Computed values

With MACE-MPA-0 (machine-learned potential), we obtain for orthorhombic BaSrAu3 (space group Amm2, #38) (at 2 GPa) a V/N of 29 Å3/atom.
With DFT (PBEsol), we obtain for Cu2SiSe3 (space group Cc) a V/N of 20 Å3/atom.
With HSE06 hybrid DFT, we obtain for rhombohedral Y3Ni3Zn2N2 (space group R-3m, #166) a V/N of 16 Å3/atom.
With r2SCAN meta-GGA, we obtain for tetragonal Cs2TiWN4 (space group I-4, #82) a V/N of 20 Å3/atom.
With EAM (force field), we obtain for tetragonal Pt2NiAl3 (space group P-4m2, #115) (at 4 GPa) a V/N of 16 Å3/atom.
With MACE-MPA-0 (machine-learned potential), we obtain for monoclinic Y2Zr2O7 (space group C2/m, #12) a V/N of 17 Å3/atom.
Calculations on Cr3Si-type V3Ni with DFT (PBEsol) yield a V/N of 12 Å3/atom.
With PET-OMat-S (machine-learned potential), we obtain for tetragonal Mn3N2 (space group I4/mmm, #139) (-1% biaxial strain in the (001) plane) (remark: not the ground state) a V/N of 10 Å3/atom.
Calculations on monoclinic W3SSe5 (space group Cm, #8) with rev-vdW-DF2 yield a V/N of 20 Å3/atom.
Calculations on monoclinic TiSi3O8 (space group P2/m, #10) (+1.5% biaxial strain in the (001) plane) with r2SCAN meta-GGA yield a V/N of 9 Å3/atom.
With PET-OMAD-S (machine-learned potential), we obtain for trigonal Sn2Pb2SSe3 (space group P3m1, #156) (at 1.5 GPa) a V/N of 32 Å3/atom.
With DFT (PBEsol), we obtain for monoclinic PdPtB (space group P2/m, #10) a V/N of 13 Å3/atom.